WC run on tetragonal lanthanum dicarbide, neutral O in an interstitial position, 24-atom cell finished: N(E) within ~0.4 eV of E_F = 0.265 states/eV per atom
PBE+D3(BJ) run on tetradymite-type Sb2SeTe2, atomically thin sheet, 1 layer finished: ΔE_f = -0.1 eV/atom
LDA run on magnesium oxide (MgO), (110) thin film, about 8 Å thick, with Ni for the outermost Mg finished: average nearest-neighbor distance = 1.849 Å, distance between the outermost atomic planes = 6.148 Å, separation between a replacement atom and the closest atom in the rest of the thin film = 1.738 Å
PBEsol run on tetragonal tin lead sulfide SnPbS2 (110) (P4/mmm, #123), 8.8 Å film finished: average nearest-neighbor distance = 2.799 Å, slab thickness d between the centres of the outermost atoms = 5.690 Å, shortest interatomic distance = 2.748 Å
r2SCAN run on Pt (Fm-3m) finished: N(E) within ~0.2 eV of E_F = 1.796 states/eV per atom, ⟨v_F⟩ = 4.248 10⁵ m/s
HSE06 run on trigonal beryllium zinc oxide BeZnO2 (P3m1, #156), Sb incorporated on the Zn sublattice (site 1 of 3), 1 in 12 finished: theoretical widest band gap in the vicinity of the Fermi level = 2.284 eV, theoretical E_gap (HOMO-LUMO) = 0.000 eV
r2SCAN run on Ti4CN3 (Cmmm), neutral N vacancy (site 1 of 2), 32-atom cell, from the pure elements finished: defect formation energy = 3.2 eV
AM05 run on trigonal manganese iron telluride MnFeTe2 (10-10) (P-3m1, #164), 14.1 Å film finished: magnetic moment per atom = 1.3 μ_B/atom
PBEsol run on tetragonal intermetallic LiPt3CdZn3 (P-4m2, #115) finished: N(E) within ~0.4 eV of E_F = 0.329 states/eV per atom
vdW-DF-C09 run on zincite (zinc oxide), neutral Zn vacancy, 36-atom cell (remark: doubtful: the moment doesn't fit the electron count, so bands are partly filled on this k-mesh) finished: net spin magnetization integrated over the cell = 1.824 μB, max. atomic spin moment m_s = 0.269 μB
PBE run on trigonal intermetallic PtCu2 (11-20) (P-3m1, #164), 6.7 Å film finished: average nearest-neighbor distance = 2.520 Å, slab thickness d between the centres of the outermost atoms = 5.274 Å, shortest interatomic distance = 2.463 Å
WC run on WMoSi4 (P4/mmm), neutral Si-on-Mo antisite, 24-atom cell finished: N(E) within ~0.4 eV of E_F = 0.275 states/eV per atom
PBEsol run on Cs2SnBr5Cl (I4mm) finished: G_VRH = 6.20 GPa, E_VRH = 15.67 GPa, highest phonon frequency at q = 0 for the cell used in the calculation = 268.9 cm-1, energy relative to the composition-weighted average of Cs2SnCl6 and Cs2SnBr6 in their Fm-3m forms = 2.128 meV/atom, Voigt-Reuss-Hill Poisson ratio ν_VRH = 0.264, longitudinal wave velocity of the polycrystalline aggregate = 2.099 km/s
r2SCAN run on tetragonal lanthanum (La) (I4/mmm, #139), substitutional Y dopant, 1 in 36 finished: substitution energy = 0.0 eV
PBE run on rhombohedral In2PSb (R3m, #160) (remark: without LO-TO splitting) finished: ω_max(Γ) = 282 cm-1
PBE run on monoclinic lead molybdenum tungsten oxide Pb4MoWO10 (Cm, #8) finished: electron band mass = 1.23 m₀
GFN1-xTB (tight binding) run on rhombohedral Ge7Si (R3, #146), As incorporated on the Ge sublattice (site 2 of 3), 1 in 28 finished: N(E) within ~0.4 eV of E_F = 0.235 states/eV per atom
r2SCAN run on rhombohedral dicalcium nitride (Ca2N) (R-3m, #166), (11-20) slab, 5.3 Å film finished: average nearest-neighbor distance = 2.247 Å, slab thickness d between the centres of the outermost atoms = 3.499 Å, shortest interatomic distance = 2.192 Å
PBE+D3(BJ) run on triclinic Zr2Br3Cl5 (P1, #1) (remark: doubtful) finished: electron band mass = 3.14 m₀
HSE06@PBE run on rhombohedral Al2PAs (11-20) (R3m, #160), 7.9 Å film finished: theoretical minimum direct energy gap = 2.297 eV
PBE run on intermetallic Fe2Ni, (10-10) thin film, about 10 Å thick ({211} on the underlying cubic axes) finished: length of lattice vector a = 2.472 Å, cell parameter along the b axis = 4.039 Å, average nearest-neighbor distance = 2.399 Å, distance between the outermost atomic planes = 9.068 Å
PBE run on trigonal MgCdSTe (P3m1, #156) finished: theoretical bandgap = 0.6 eV
PBEsol run on sulvanite-type copper vanadium selenide, Te incorporated on the Se sublattice, 1 in 16 finished: length of lattice vector a = 5.535 Å, average distance from the dopant site to its 4 nearest neighbors = 2.534 Å, volume change per atom = 1.023 %
HSE06@PBE run on rutile hafnia (001), 6.4 Å film finished: E_vac − E_VBM = 7.7 eV